DFT results

bond-breaking step NH₃* → NH₂* + hydrogen adatom on molybdenum (110) with a preadsorbed C₆H₆ density of 1.7 nm⁻², slab cell with a surface area of 1.75 nm² by harmonic transition-state theory on RPBE//rev-vdW-DF2 (remark: any barrier to entering the layer is left out) -> decadic logarithm of the reactive sticking coefficient at 300 °C in the absence of blocking by the layer -6.1
reaction Ru(PhEt)(chd)* → Ru(cyclo[CH2CHCHCHCHCH])(PhEt)* + H* on Ru(0001) precovered with 7.5 NH per nm², 1.59 nm² cell, PhEt: ethylbenzene, chd: 1,3-cyclohexadiene by harmonic transition-state theory on RPBE//rev-vdW-DF2 (remark: any barrier to entering the layer is left out; may be too fast, as any rise to the separated fragments isn't counted) -> decadic logarithm of the reactive sticking coefficient at 300 °C in the absence of blocking by the layer -20.0